Calculated properties

## O vacancy near the interface of SiO2 on the (0001) and (000-1) faces of 4H-SiC, 3.1 Å into the amorphous SiO2 from interface 1, the Si face, (0001), of 4H-SiC against SiO2, at a site bonded to 2 Si
TASK results
remark: one site in one model; one charge is only metastable; the same calculation in HSE06 missed its lab check
Fermi level above the 4H-SiC VBM at which charge states +1 and 0 have equal formation energy: -0.58 eV